DFT results

r2SCAN run on tetragonal Mn5Ta4Ti in P4/mmm, #123 finished: calculated energy gap including spin-orbit interaction = 0.00 eV
r2SCAN run on SrPdPt4 in P-6m2 finished: calculated energy gap including spin-orbit interaction = 0.00 eV
HSE06 run on B1 lanthanum bismuthide finished: calculated energy gap including spin-orbit interaction = 0.00 eV [expt.: band gap = 0 eV (NaCl type, a metal, no gap)]
r2SCAN run on monoclinic Au5Ca4Si2 in P2/m, #10 finished: calculated energy gap including spin-orbit interaction = 0.00 eV
HSE06 run on hexagonal AsBiK2Zn2 in P-6m2, #187 finished: calculated energy gap including spin-orbit interaction = 0.00 eV
HSE06 run on monoclinic AuBiCa4 in P2_1/m, #11 finished: calculated energy gap including spin-orbit interaction = 0.00 eV
r2SCAN run on cubic BRh6Th2 in Fm-3m, #225 finished: calculated energy gap including spin-orbit interaction = 0.00 eV
HSE06 run on Mg2SbN in P63/mmc finished: calculated energy gap including spin-orbit interaction = 0.00 eV
r2SCAN run on cubic La4Rh7Sb6 in Im-3m, #229 finished: calculated energy gap including spin-orbit interaction = 0.00 eV
r2SCAN run on rhombohedral Hf2Mn3Mo in R-3m, #166 finished: calculated energy gap including spin-orbit interaction = 0.00 eV
r2SCAN run on tetragonal Rh2TaV in P4/mmm, #123 finished: calculated energy gap including spin-orbit interaction = 0.00 eV
r2SCAN run on tetragonal Al3Au4GaY2 in P-4m2, #115 finished: calculated energy gap including spin-orbit interaction = 0.00 eV